Q: What does GGA-PBE give for Al$_{2}$GaCo$_{2}$Pt (space group Cmmm)?
A: The atomic volume is 12.9 A^3/atom.

Task: estimate the LDA result for SiGe (space group Pmm2) (+3% biaxial strain in the (001) plane, other dimensions held) (remark: doubtful: the gap is so narrow that the bands may be inverted).
Answer: directional harmonic mean hole mass ⟨1/m$_{h}$*⟩⁻¹ 0.162 m0

Task: estimate the EAM (force field) result for Fe2PtNi5 (space group P4/mmm).
Answer: shear modulus (VRH average) 63.68 GPa, modulus of elasticity (Hill average) 170.3 GPa, C$_{11}$ 218.5 GPa, C$_{12}$ 158.3 GPa, C$_{13}$ 153.7 GPa and C$_{33}$ 203.0 GPa

Task: estimate the mBJ result for Zr$_{2}$MgO$_{5}$ (space group Cmcm) (at a pressure of 5 GPa).
Answer: computed direct band gap 5.490 eV

Task: estimate the r²SCAN+D4 result for cuprite Cu$_{2}$O ([001], [110] shear strain component = +3%) (remark: doubtful).
Answer: directional harmonic mean hole mass ⟨1/m$_{h}$*⟩⁻¹ 0.542 m0
When unstrained Cu2O (Pn-3m) is measured, the hole mass is 0.58 m_e (cyclotron resonance).

Q: What does rev-vdW-DF2 give for GeBi$_{4}$Te$_{7}$ (space group P-3m1) (+3.6% uniaxial strain parallel to [11-20]) (remark: doubtful: the gap is so narrow that the bands may be inverted)?
A: The electron band mass is 0.11 m0.
As measured, GeBi4Te7 (P-3m1) has an electron mass of 0.27 m_e (298 K, conductivity mass, strongly degenerate n-type, plasma-edge reflectivity).

Task: estimate the r²SCAN+rVV10 result for Pb$_{5}$C$_{4}$Ge (space group R3m) (remark: doubtful: it includes the strain energy of another functional's geometry).
Answer: E$_{f}$ 1.27 eV per atom

Task: estimate the LAK result for VInO$_{3}$ (space group R3c) (-2.4% uniaxial strain parallel to [0001]).
Answer: average DOS within approximately ±0.2 eV of the Fermi level 0.111 states/eV per atom, spin polarization ratio near the Fermi energy 99.52 % and maximum atom-resolved spin moment 1.831 μB